compound, case, functional, remark, "mean bond length in cation layer 1 (counted from the surface, mean of both faces) [Å]", "mean bond length in cation layer 2 (counted from the surface, mean of both faces) [Å]", "mean bond length in cation layer 3 (counted from the surface, mean of both faces) [Å]", "mean bond length in cation layer 4 (counted from the surface, mean of both faces) [Å]"
nonpolar o-phase (Pbcn) HfO2 (101) film with 8 layers of metal ions and vacuum on both sides, "orientation given for a 4.9 × 5.7 × 5.2 Å bulk cell, each surface carrying 2 adsorbed H2O per 41 Å²", r2SCAN+rVV10, not checked against measurements, 2.062, 2.096, 2.081, 2.082